With GGA-PBEsol, we obtain for ordered AlTa0.5Nb0.5O4 (space group Cm, No. 8) a mean bond length at the Ta site for 6-fold coordination of 2.006 Å and a mean bond length at the Nb site for 6-fold coordination of 2.011 Å.